Computed values

compound; space group; system; theory; remark; result
KBiIrO6; P312; -; r2SCAN; -; "density 5.92 g/cm³; energy above competing phases 64 meV/atom; cohesive energy 4.03 eV/atom"
trigonal HgTeS₃; P3₁, no. 144; -; r2SCAN; -; net moment 0.00 μB/atom
rhombohedral Bi₂RuO₅; R3̄m, no. 166; -; r2SCAN+rVV10; -; net moment 0.00 μB/atom
Mn5Ga2; I4/mmm; -; PBEsol; -; "density 8.53 g/cm³; states at Fermi level 0.83 per eV per atom"
rhombohedral NaAl(CO₃)₂; R3̄, no. 148; (101̄7)-oriented surface; r2SCAN; -; surface energy 0.56 J/m2
rhombohedral Mn₃NiSi₄; R3, no. 146; -; r2SCAN; -; energy of formation -0.34 eV/atom
UMnIrSn; F-43m; no spin; r2SCAN; -; volume 17.6 Å³/atom
monoclinic La₄Cr₄O₁₁; P2/c, no. 13; -; r2SCAN+U; -; net moment 0.00 μB/atom
hexagonal V₂OS₃; P6̄m2, no. 187; -; r2SCAN+rVV10; the magnetic order is undecided; "largest atomic moment 1.10 μB; magnetisation 0.13 T; size of the spin polarisation at Fermi level 68 %; lead of parallel spins over the best other order -1 meV per magnetic atom"
trigonal Pt₃C; P3̄m1, no. 164; -; r2SCAN; -; calculated band gap 0.00 eV
Ni2Sb2Se5; I4/mmm; -; r2SCAN+rVV10; -; energy of formation -0.06 eV/atom
monoclinic YTi₂O₅; C2/c, no. 15; -; r2SCAN+U; -; "largest altermagnetic splitting 0.05 eV; mean altermagnetic splitting 0.020 eV; lead of the best altermagnetic order over the best other 0.0 meV per magnetic atom"
monoclinic In₂IrO₅; P2/m, no. 10; -; r2SCAN; -; "largest atomic moment 0.59 μB; magnetisation 0.04 T; size of the spin polarisation at Fermi level 32 %; lead of parallel spins over the best other order -28 meV per magnetic atom"
monoclinic RhZrTe₄; P2/m, no. 10; -; r2SCAN+rVV10; -; energy of formation -0.63 eV/atom
B3AsP2; Imm2; (010) surface; r2SCAN+rVV10; -; surface energy 2.04 J/m2
monoclinic FeTiO₃F; Cc, no. 9; transition: Néel; HSE06 fit to orders; -; "mean-field Néel temperature by the fit to orders in HSE06 422 K; Curie-Weiss temperature by the fit to orders in HSE06 -495 K; magnon bandwidth by the fit to orders in HSE06 45 meV; magnon speed by the fit to orders in HSE06 14.9 km/s"